Simulation summary

At the r²SCAN+rVV10 level, monoclinic C12H19O4P in P21, monoclinic shows a CBM effective mass of 7.00 mₑ. According to r²SCAN, tetragonal Sn3GaNi12 in P4/mmm, tetragonal has a d ln M/d ln V of 1.47 and a bulk modulus of 189 GPa. According to r²SCAN, tetragonal Al2La5Ge in I4/mcm, tetragonal has a plasma energy ħω_p of 1.93 eV, a root-mean-square Fermi velocity of 2.34 ×10⁵ m/s, a ρ0λ product of 33.4 ×10⁻¹⁶ Ω m², a minimum plasma frequency of 1.63 eV, a largest intraband plasma frequency of 2.42 eV and a ρλ along the most favorable axis of 22.9 ×10⁻¹⁶ Ω m². At the r²SCAN level, orthorhombic Zn6Cu6Y in Immm, orthorhombic shows a σ_abs/V for a small spherical nanoparticle in water at λ = 400–700 nm of 23 μm²/μm³ and a σ_abs/V for a small spherical nanoparticle in water at λ = 700–1350 nm of 2.4 μm²/μm³. At the r²SCAN level, monoclinic La3Ge2Si4 in C2/m, monoclinic shows a reflectivity at 450 nm of 51 %, a reflectivity at 550 nm of 57 %, a reflectivity at 633 nm of 61 % and a reflectivity at 650 nm of 62 %. According to r²SCAN, Ti4Ga5Sn in P4/m has a D(EF) with spin-orbit interaction of 0.38 per eV per atom. At the r²SCAN level, tetragonal In2RhSc in I4/mmm, tetragonal shows a B0 of 89 GPa. At the r²SCAN+U level, monoclinic Mn3O2F4 in C2, monoclinic shows a me* (9° from [10−1]) of 0.95 mₑ, a conduction-band effective mass along b of 1.6 mₑ and a me* (13° from [101]) of 5.0 mₑ. According to r²SCAN, HfNiIrAl in F-43m has an interband ε2 at 3 eV of 13 and an interband ε2 at 5 eV of 14. At the r²SCAN level, monoclinic MnMg3S4 in P2/c, monoclinic shows a calculated volume deformation potential of the minimum direct band gap of 2.79 eV, a d ln M/d ln V of 0.10 and a bulk modulus of 80.8 GPa. According to r²SCAN, tetragonal GaCu15 in P4/mmm, tetragonal has a real part of the dielectric function at 633 nm of -12 and an ε″(633 nm) of 7.3. According to r²SCAN+U+rVV10, triclinic TiLi2KCl6 in P-1, triclinic has a 3p-projected electron count per K site in the occupied bands of 6.0, a band center ε_3p − E_VBM of occupied K states of -12.97 eV, a 3d-projected electron count per Ti site in the occupied bands of 2.4, a band center ε_3d − E_VBM of occupied Ti states of -2.60 eV, a 3p-projected electron count per Cl site in the occupied bands of 5.6 and a band center ε_3p − E_VBM of occupied Cl states of -3.06 eV. At the r²SCAN level, rhombohedral YbKS2 in R-3m, rhombohedral shows a reflectivity at 450 nm of 17 %, a reflectivity at 550 nm of 12 %, a reflectivity at 633 nm of 11 % and a reflectivity at 650 nm of 11 %. At the r²SCAN+U level, Fe2GaO2(BO3) in Pbam shows a first-neighbor distance r(B–O) of 1.37 Å, a first-neighbor distance r(Fe–O) of 1.97 Å and a first-neighbor distance r(Ga–O) of 1.98 Å. At the r²SCAN level, cubic In4Ni4Ba3 in I-43m, cubic shows a 5p-projected electron count per In site in the occupied bands of 2.6 and a DOS-weighted average of E − EF over occupied In 5p states of -1.94 eV. At the r²SCAN+rVV10 level, In4SbTe3 in I4/mmm shows an interband ε2 at 0.5 eV of 17, an interband ε2 at 0.75 eV of 5.4, an interband ε2 at 1 eV of 4.8, an interband ε2 at 1.25 eV of 5.2, an interband ε2 at 1.5 eV of 7.7 and an interband ε2 at 2 eV of 19. At the r²SCAN level, trigonal Cr3Mo2V4 in P-3m1, trigonal shows a V 3d partial density of states at the Fermi level per eV per V atom of 0.72, a Mo 4d partial density of states at the Fermi level per eV per Mo atom of 0.41 and a Cr 3d partial density of states at the Fermi level per eV per Cr atom of 0.63. According to r²SCAN, monoclinic InZn8Au2 in C2/m, monoclinic has a 5d-projected electron count per Au site in the occupied bands of 9.8, a DOS-weighted average of E − EF over occupied Au 5d states of -5.41 eV, a 3d-projected electron count per Zn site in the occupied bands of 10, a DOS-weighted average of E − EF over occupied Zn 3d states of -7.83 eV, a 5s-projected electron count per In site in the occupied bands of 1.6 and a DOS-weighted average of E − EF over occupied In 5s states of -5.71 eV. According to r²SCAN+U+rVV10, monoclinic CoU2F10·8H2O in P21/c, monoclinic has an in-plane me* of 12 mₑ, an electron density-of-states effective mass of 13 mₑ, a NC (300 K) of 1.2e+21 per cm³, an energy offset of the next same-spin conduction band of 0.00 eV, a separation between Ec↑ and Ec↓ of 0.00 eV and a hole DOS mass mdh of 28 mₑ. According to r²SCAN+rVV10, Zr3BiTe in P21/m has a reflectivity at 450 nm of 43 %, a reflectivity at 550 nm of 45 %, a reflectivity at 633 nm of 49 % and a reflectivity at 650 nm of 50 %. At the r²SCAN level, Zr2RhCu in P21/m (remark: metallic, and in good metals electrons carry most of the heat) shows a Pugh's ratio B/G of 3.61, a P-wave velocity VP of 4.91 km/s, a transverse acoustic velocity of 2.21 km/s, a Debye velocity of 2.49 km/s, a ΘD of 284 K and a lower limit of lattice thermal conductivity of 0.76 W/m-K. According to r²SCAN+rVV10, rhombohedral Pb2SeS in R-3m, rhombohedral has an electron density-of-states effective mass of 0.40 mₑ, a NC (300 K) of 6.3e+18 per cm³, an energy separation between the two lowest conduction bands of 1.38 eV, a hole eff. mass of 0.15 mₑ, a hole DOS mass mdh of 0.31 mₑ and an effective density of states in the valence band at 300 K of 4.4e+18 per cm³. According to r²SCAN, cubic Zn16Cu7Hf6 in Fm-3m, cubic has an average Bader volume per Hf atom of 16.2 Å^3, an average Bader volume per Cu atom of 14.0 Å^3 and an average Bader volume per Zn atom of 14.3 Å^3. At the r²SCAN+rVV10 shifted to the HSE06 gap level, monoclinic NpTl4Se4 in C2/m, monoclinic shows a calculated excess of the optical onset over the energy gap of 0.58 eV, a direct absorption onset at α = 10 μm⁻¹ of 2.71 eV, an α_dir(589 nm) of 4.5 per μm and a theoretical maximum power conversion efficiency of a 0.5 μm thick solar cell from direct absorption of 16.7 %. At the HSE06 level, triclinic V2IrS6 in P-1, triclinic shows a maximum absolute local magnetic moment on V (atomic-sphere integration) of 0.90 μ_B. At the r²SCAN level, cubic SnGaCo in F-43m, cubic shows an average Co Bader charge of -0.59 e, an average Ga Bader charge of 0.24 e and an average Sn Bader charge of 0.35 e. At the r²SCAN+U level, triclinic V4O5F7 in P1, triclinic shows a formation enthalpy of -2.75 eV per atom. At the r²SCAN level, CeSn3 in Pm-3m shows a cerium site moment of 0.94 μ_B. According to r²SCAN with spin–orbit coupling, orthorhombic NaIO3 in Pnma, orthorhombic has a spin-orbit-induced spin splitting in the valence band of 0.00 meV, a valence-band spin-splitting constant of 0.00 eV Å, a CB spin splitting of 0.00 meV and a coefficient α of the linear-in-k spin splitting in the conduction band of 0.00 eV Å. According to r²SCAN, monoclinic MoBaTeO5F2 in P21/c, monoclinic has a 5p-projected electron count per Ba site in the occupied bands of 5.9, a band center ε_5p − E_VBM of occupied Ba states of -10.13 eV, a 4d-projected electron count per Mo site in the occupied bands of 3.3, a band center ε_4d − E_VBM of occupied Mo states of -4.21 eV, a 5s-projected electron count per Te site in the occupied bands of 1.4 and a band center ε_5s − E_VBM of occupied Te states of -7.85 eV. At the r²SCAN+rVV10 level, orthorhombic LiNa2I3 in Immm, orthorhombic shows a Li quadrupolar coupling constant CQ (absolute value) of 0.017 MHz and a highest NQR transition frequency for Li of 0.009 MHz. At the HSE06 level, tetragonal RuMg2O4 in P4122, tetragonal shows a calculated bandgap of 1.12 eV.